Computed values

| Crystal | System | Functional | Remark | Result |
|---|---|---|---|---|
| slab model of the monoclinic HfO<sub>2</sub> (111) surface (P21/c, free-standing, 5 cation layers) | with 4 × (O added as a peroxide) on each face per 49 Å² cell | r2SCAN+rVV10 | not checked against measurements; the k-mesh can miss a band edge | mean IE of the two faces 7.25 eV; electron affinity E<sub>vac</sub> − E<sub>C</sub> (avg. of both sides) 4.14 eV; calculated bandgap energy (counting any surface states) 3.1 eV |
| slab model of the monoclinic Hf<sub>0.5</sub>Zr<sub>0.5</sub>O<sub>2</sub> (001) surface (P21/c, free-standing, 6 cation layers) | Hf and Zr in alternate planes, with 2 H2O taken up on each face per 27 Å² cell | one-shot HSE06 on r2SCAN+rVV10 orbitals and geometries | this method missed its lab check; sensitive to the arrangement of H; the k-mesh can miss a band edge | ionisation potential from the bulk valence band maximum at the higher-vacuum-level face 7.19 eV; ionization energy from the bulk VBM at the surface with the lower vacuum level 6.94 eV |
| slab model of the monoclinic ZrO<sub>2</sub> (111) surface (P21/c, free-standing, 5 cation layers) | with 1 × (3 O replaced by 2 N) on each face per 49 Å² cell | r2SCAN+rVV10 | the same calculation in HSE06 missed its lab check; the k-mesh can miss a band edge | mean bulk-based ionization potential (IP) of the top and bottom surfaces 6.59 eV |